cobalt (Co) (space group #194), randomly distributed B interstitials, 6.2 per 100 host sites, ferromagnetic initial configuration, static lattice, directionally averaged, two-current model; PBEsol + Kubo-Greenwood (remark: not checked against measurements; spin mixing could raise it; functionals differ widely on it; many defects may have changed form on relaxing; not fully relaxed); ρ_res 25.2 μΩ-cm; specific residual resistivity of the defects ρ0/c 4.0 μΩ cm per % of sites
clean (110) surface of tungsten, one impact of a neutral 50 eV Ar atom, projectile launched 75° from the normal, aimed to miss one top-layer tungsten atom by 1.79 Å and another by 1.24 Å, 0 K substrate; r2SCAN molecular dynamics (remark: one trajectory, not a mean); final polar angle of the scattered Ar atom relative to the surface normal 77 deg; total scattering angle of reflected Ar with respect to the incident beam direction 28 deg